When interstitial C diffusion in Ta2N (ditantalum nitride) in P-31m (relaxed state C sitting on a N site, N expelled, highest migration saddle in the (001) plane, C surrounded by 4 Ta) is calculated with r²SCAN, the shortest C-Ta interatomic distance is 1.95 angstrom, the C offset from the nearest ideal Ta position is 1.51 angstrom and the C hop length is 1.52 angstrom.